Simulation summary

Crystal  Space group  Method  Result
BeSiN2  P41212  DFT-r2SCAN  formation energy -1.37 eV per atom
PdCl2  Pnnm  DFT-HSE06  net magnetic moment 0.00 μB per atom
Ba2Bi  I4/mmm  r2SCAN+rVV10  net magnetic moment 0.00 μB per atom
WN2(0001) slab  P-6m2  DFT-r2SCAN  work function 6.72 eV